Crystal & Space group & Method & V/N [Å3/atom] \\
\hline
strontium calcium ruthenium oxide SrCaRu2O6 & I-42m & PBEsol & 12 \\